Q: What does r2SCAN give for Ni incorporated on the Au sublattice (Ni_Au) in AlAu₂Ca (#194) (6.25% Ni)?
A: The lattice parameter a is 4.433 Å, the lattice parameter c is 9.741 Å, the average distance from the dopant site to its 11 nearest neighbors is 2.905 Å and the lattice volume change on a per-atom basis is -0.847 %.

Task: estimate the rVV10 result for Pt incorporated on the Ti sublattice (Pt_Ti) in TiS₃ (#11) (1 in 8).
Answer: substitution energy E_sub 4.2 eV

Task: estimate the r²SCAN+SOC result for Cd2HgZn5S8 (P1).
Answer: theoretical largest Eg near the Fermi energy 1.749 eV and theoretical gap between the highest occupied and lowest unoccupied levels 1.749 eV

Task: estimate the PBEsol+SOC result for Al₃Mo₂V₂ (#166).
Answer: theoretical Eg 0.0 eV

Task: estimate the RS-DDH result for Cd incorporated on the Al sublattice (Cd_Al) in AlLiCs₂Cl₆ (#225) (1 in 4) (remark: doubtful: the k-mesh, or the interpolation on it, may be too coarse).
Answer: theoretical largest Eg near the Fermi energy 5.360 eV

Q: What does r²SCAN+D3(BJ) give for a sheet of MoW₄S₇Se₃ (#8) (2 layers)?
A: The cleavage energy Ecl is 0.5 J m-2.

Q: What does HISS give for Au₃Pt (112̄0) (#187) (5.6 Å film)?
A: The electron work function is 5.1 eV.

Task: estimate the PET-OMAD-S (machine-learned potential) result for Tl₃K₂RbI₆ (#12).
Answer: transverse elastic wave velocity in the polycrystal 1.065 km s⁻¹ and ΘD (elastic) 101.6 K

Task: estimate the PBEsol+DMFT result for Hf incorporated on the Mo sublattice (Hf_Mo) (next to 1 Mo, 3 Ta and 4 W) in Mo₄W₃Ta₂ (#164) (1 in 16).
Answer: largest long-lived d-shell local moment in the paramagnetic state 0.063 μ_B and maximum instantaneous local moment of a d shell 1.716 μ_B

Task: estimate the HISS result for Ta8Cr (I4/mmm).
Answer: electronic DOS in a window of about ±0.4 eV centered on the Fermi energy 0.968 states/eV per atom

Q: What does LDA give for a neutral In vacancy defect (Vac_In) in ScInN₂ (#26) (32-atom cell)?
A: The theoretical largest Eg near the Fermi energy is 1.327 eV and the theoretical gap between the highest occupied and lowest unoccupied levels is 0.151 eV.

Task: estimate the PET-MAD-S 1.6 (machine-learned potential) result for Ag incorporated on the Al sublattice (Ag_Al) (site 1 of 2) in D022 Al₃V (1 in 27).
Answer: substitution energy E_sub 1.4 eV

Q: What does PBEsol+DMFT give for AlRu₂La₂ (100) (#71) (4.0 Å film)?
A: The largest long-lived d-shell local moment in the paramagnetic state is 0.128 μ_B, the maximum instantaneous local moment of a d shell is 1.467 μ_B and the ratio of the quasiparticle effective mass to the band mass is 1.105.

Task: estimate the LDA result for CuPd₂Mg (110) (#225) (6.4 Å film).
Answer: electron work function 4.6 eV

Task: estimate the DSH result for Ru incorporated on the Ga sublattice (Ru_Ga) in chalcopyrite GaCuTe₂ (#122) (1 in 10).
Answer: total spin moment ms of the cell 1 μ_B and maximum site-projected spin moment 1.124 μ_B

Q: What does PBEsol give for the (11-20) surface of SrZnO2 (R-3m) (7.6 Å film)?
A: The IP is 4.7 eV.

Q: What does PBEsol give for TiZr₂N (112̄0) (#194) (6.3 Å film)?
A: The electron work function is 3.1 eV.

Q: What does optB88-vdW give for Al₄SrBaS₄Se₄ (#21)?
A: The electron effective mass is 0.32 m₀.

Q: What does LDA give for TaZrSi (100) (#129) (5.7 Å film)?
A: The electron work function is 4.2 eV.

Task: estimate the r²SCAN+D3(BJ) result for a sheet of TiCl2 (R3m) (2 layers).
Answer: theoretical minimum vertical band gap 1.219 eV

Q: What does MACE-MPA-0 (machine-learned potential) give for Mo3Cu (Pm-3n)?
A: The νH is 0.349, the polycrystalline longitudinal sound velocity is 6.598 km s⁻¹, the transverse elastic wave velocity in the polycrystal is 3.178 km s⁻¹ and the ΘD (elastic) is 429.9 K.

Task: estimate the HSEsol result for Zn incorporated on the In sublattice (Zn_In) (12-fold site) in In₄Ni (#166) (1 in 28).
Answer: electronic DOS in a window of about ±0.4 eV centered on the Fermi energy 0.342 states/eV per atom

Task: estimate the PBEsol result for Pb incorporated on the Ca sublattice (Pb_Ca) (site 2 of 2) in V₂Ca₃O₈ (#12) (1 in 12).
Answer: substitution energy E_sub 4.4 eV

Task: estimate the PBEsol result for PtSrGe (001) (#198) (9.9 Å film).
Answer: theoretical Eg 0.0 eV

Task: estimate the PBEsol result for GaV₅Ge₂ (101) (#140) (6.4 Å film).
Answer: electronic DOS in a window of about ±0.2 eV centered on the Fermi energy 1.101 states/eV per atom

Q: What does r²SCAN+D4 give for a sheet of SiTe (Cmc21) (1 layer)?
A: The cleavage energy Ecl is 0.2 J m-2.

Task: estimate the HSE06 result for CoZr₂Sc (100) (#62) (15.4 Å film) (remark: doubtful: it includes the strain energy of another functional's geometry).
Answer: E_surf 1.9 J m-2

Q: What does LDA give for AgRb₂Cl₇ (010) (#12) (13.7 Å film) (remark: doubtful: it includes the strain energy of another functional's geometry)?
A: The E_surf is 0.2 J m-2.

Task: estimate the rev-vdW-DF2 result for SnRu₂Mg₂ (100) (#127) (9.9 Å film).
Answer: electron work function 4.1 eV

Q: What does r2SCAN give for a neutral Bi-on-Mo antisite defect (Bi_Mo) in BiMoF₆ (#148) (32-atom cell, from the pure elements)?
A: The formation enthalpy is 0.3 eV.

Q: What does r2SCAN give for N substituting for C (site 2 of 2) in Si4C3Ge (Pmm2) (8.33% N) (remark: doubtful: the cells may differ in a second way, such as a distortion that only some of them made, so their differences needn't come from the stated change)?
A: The lattice parameter a is 3.086 Å, the unit-cell parameter b is 6.933 Å, the lattice parameter c is 4.609 Å, the average distance from the dopant site to its 4 nearest neighbors is 2.025 Å and the lattice volume change on a per-atom basis is 0.181 %.

Q: What does HSE06 give for K2NiF4-type Ca₂SiO₄?
A: The theoretical largest Eg near the Fermi energy is 6.112 eV and the theoretical gap between the highest occupied and lowest unoccupied levels is 6.112 eV.